DFT results

Crystal, System, Functional, Shortest Zn-O bond distance [angstrom], Longest Zn–O bond [angstrom], Surface–adsorbate Zn–Cl bond length [angstrom]
"ZnO(10-10) (wurtzite, clean surface)", "surface Zn atom (bonded to 3 O, and to Cl of the adsorbate; level with the adsorbate-free surface's top heavy atom; one of 2 alike) beside intact adsorbed HfCl4, at a coverage of 0.75/nm²", r2SCAN+rVV10, 1.87, 2.00, 2.37